| Formula | Space group | measured | Method | Remark | Result |
|---|---|---|---|---|---|
| Ga2Te2Se | Cc | - | r2SCAN and r2SCAN+rVV10 | - | electronic permittivity 9.47; ionic permittivity 3.53; refractive index 3.08; birefringence 0.236; reflectance below the gap 0.260; electronic polarisability 25.3 Å³ per formula unit |
| RuSbO4 | I41md | - | r2SCAN and HSE06 | - | electronic permittivity 5.93; ionic permittivity 5.42; refractive index 2.44; birefringence 0.165; reflectance below the gap 0.175; electronic polarisability 10.0 Å³ per formula unit |
| Y$_2$C$_3$O$_9$ | I2$_1$3, cubic | - | HSE06 | - | electronic permittivity 2.56; refractive index 1.60; birefringence 0.000; reflectance below the gap 0.053; electronic polarisability 15.5 Å³ per formula unit |
| PdRb$_2$C$_2$ | P$\bar{3}$m1, trigonal | - | r2SCAN | - | electronic permittivity 4.77; ionic permittivity 5.88; refractive index 2.18; birefringence 0.881; reflectance below the gap 0.138; electronic polarisability 17.6 Å³ per formula unit |
| Au$_2$BaO$_2$ | I4$_1$/amd, tetragonal | - | r2SCAN | - | electronic permittivity 5.90; ionic permittivity 12.9; refractive index 2.43; birefringence 0.016; reflectance below the gap 0.174; electronic polarisability 14.2 Å³ per formula unit |
| BaSi2P2 | P42mc | - | HSE06 | - | electronic permittivity 9.14; refractive index 3.02; birefringence 0.127; reflectance below the gap 0.253; electronic polarisability 20.5 Å³ per formula unit |
| PdSb$_2$O$_6$ | P$\bar{3}$1m, trigonal | - | HSE06 | - | electronic permittivity 4.48; refractive index 2.12; birefringence 0.095; reflectance below the gap 0.128; electronic polarisability 14.2 Å³ per formula unit |
| Sb$_3$O$_2$F$_5$ | P2/c, monoclinic | - | HSE06 | - | electronic permittivity 3.12; refractive index 1.77; birefringence 0.073; reflectance below the gap 0.077; electronic polarisability 16.1 Å³ per formula unit |
| PtCa$_6$O$_8$ | Fm$\bar{3}$m, cubic | - | HSE06 | - | electronic permittivity 3.50; refractive index 1.87; birefringence 0.000; reflectance below the gap 0.092; electronic polarisability 22.9 Å³ per formula unit |
| IrAgSr$_2$O$_6$ | P$\bar{1}$, triclinic | - | HSE06 | - | electronic permittivity 7.93; refractive index 2.82; birefringence 0.730; reflectance below the gap 0.226; electronic polarisability 22.9 Å³ per formula unit |
| In2(CN2)3 | R-3c | - | HSE06 | - | electronic permittivity 3.68; refractive index 1.92; birefringence 0.564; reflectance below the gap 0.099; electronic polarisability 17.5 Å³ per formula unit |
| Hf$_2$La$_2$O$_7$ | Cmc2$_1$, orthorhombic | - | r2SCAN | - | electronic permittivity 4.30; ionic permittivity 28.5; refractive index 2.07; birefringence 0.046; reflectance below the gap 0.122; electronic polarisability 20.0 Å³ per formula unit |
| GdBiO4 | C2/c | - | HSE06 | - | electronic permittivity 4.86; refractive index 2.21; birefringence 0.167; reflectance below the gap 0.141; electronic polarisability 10.9 Å³ per formula unit |
| Bi$_2$Sr$_2$Ba$_2$Se | I4/mmm, tetragonal | - | r2SCAN and r2SCAN+rVV10 | - | electronic permittivity 9.27; refractive index 3.04; birefringence 0.156; reflectance below the gap 0.256; electronic polarisability 51.2 Å³ per formula unit; highest polar longitudinal frequency 266 cm-1 |
| ZrTiO4 | I41/a | ZrTiO4 (Pbcn): refractive index 2.2 (film, at 500 nm) | HSE06 | - | electronic permittivity 5.07; refractive index 2.25; birefringence 0.158; reflectance below the gap 0.148; electronic polarisability 8.87 Å³ per formula unit |
| CsNH$_2$SO$_3$ | Pnma, orthorhombic | - | HSE06 | - | electronic permittivity 2.29; refractive index 1.51; birefringence 0.028; reflectance below the gap 0.042; electronic polarisability 8.64 Å³ per formula unit |
| Cd$_4$MgO$_5$ | I4/m, tetragonal | - | HSE06 | - | electronic permittivity 4.72; refractive index 2.17; birefringence 0.029; reflectance below the gap 0.137; electronic polarisability 16.3 Å³ per formula unit |
| Cd$_5$B$_3$O$_9$Cl | Cm, monoclinic | - | r2SCAN | - | electronic permittivity 3.58; ionic permittivity 10.4; refractive index 1.89; birefringence 0.088; reflectance below the gap 0.095; electronic polarisability 25.0 Å³ per formula unit |
| KAl(BH4)4 | Fddd | - | r2SCAN | - | electronic permittivity 2.35; refractive index 1.53; birefringence 0.070; reflectance below the gap 0.044; electronic polarisability 16.0 Å³ per formula unit; highest polar longitudinal frequency 2581 cm-1 |
| BaGa2Se4 | Cccm | - | HSE06 | - | electronic permittivity 5.36; refractive index 2.31; birefringence 0.244; reflectance below the gap 0.157; electronic polarisability 28.3 Å³ per formula unit |
| VTaHfO$_6$ | P4$_2$nm, tetragonal | - | r2SCAN+U and HSE06 | - | electronic permittivity 4.67; ionic permittivity 29.5; refractive index 2.16; birefringence 0.093; reflectance below the gap 0.135; electronic polarisability 13.7 Å³ per formula unit |
| V$_2$Y$_5$O$_{12}$ | C2/m, monoclinic | - | r2SCAN+U and PBEsol+U | has imaginary modes | electronic permittivity 6.68; refractive index 2.58; birefringence 1.061; reflectance below the gap 0.195; electronic polarisability 37.7 Å³ per formula unit; highest polar longitudinal frequency 747 cm-1 |
| SnBa$_2$O$_2$Se$_2$ | I4/mmm, tetragonal | - | r2SCAN | - | electronic permittivity 5.98; ionic permittivity 14.4; refractive index 2.44; birefringence 0.221; reflectance below the gap 0.176; electronic polarisability 23.5 Å³ per formula unit |
| FeSb$_3$P$_6$O$_{24}$ | R3, rhombohedral | - | r2SCAN+U and HSE06 | - | electronic permittivity 2.77; ionic permittivity 3.92; refractive index 1.66; birefringence 0.013; reflectance below the gap 0.062; electronic polarisability 39.4 Å³ per formula unit |
| DyO$_2$H$_2$Cl | P2$_1$/m, monoclinic | - | HSE06 | - | electronic permittivity 3.26; refractive index 1.81; birefringence 0.056; reflectance below the gap 0.083; electronic polarisability 7.08 Å³ per formula unit |
| ZnBiAg$_2$F$_8$ | P2/m, monoclinic | - | HSE06 | - | electronic permittivity 5.94; refractive index 2.44; birefringence 1.911; reflectance below the gap 0.175; electronic polarisability 25.1 Å³ per formula unit |
| Pr$_2$SiO$_4$CN$_2$ | P$\bar{1}$, triclinic | - | HSE06 | - | electronic permittivity 3.60; refractive index 1.90; birefringence 0.259; reflectance below the gap 0.096; electronic polarisability 15.1 Å³ per formula unit |
| Na3ErCl6 | P21/c | - | HSE06 | - | electronic permittivity 2.65; refractive index 1.63; birefringence 0.008; reflectance below the gap 0.057; electronic polarisability 20.3 Å³ per formula unit |
| Nb$_2$MnCa$_2$O$_8$ | C2/c, monoclinic | - | HSE06 | - | electronic permittivity 4.10; refractive index 2.03; birefringence 0.108; reflectance below the gap 0.115; electronic polarisability 19.8 Å³ per formula unit |
| PbV2O6 | C2/m | - | HSE06 | - | electronic permittivity 4.77; refractive index 2.18; birefringence 0.115; reflectance below the gap 0.138; electronic polarisability 16.4 Å³ per formula unit |
| delafossite AgAlO2 | R-3m | - | r2SCAN | - | electronic permittivity 5.31; ionic permittivity 4.72; refractive index 2.30; birefringence 0.099; reflectance below the gap 0.156; electronic polarisability 6.20 Å³ per formula unit |
| MnNiAg$_2$O$_4$ | P2/m, monoclinic | - | r2SCAN+U and PBEsol+U | - | electronic permittivity 10.0; ionic permittivity 4.27; refractive index 3.17; birefringence 0.195; reflectance below the gap 0.271; electronic polarisability 16.9 Å³ per formula unit |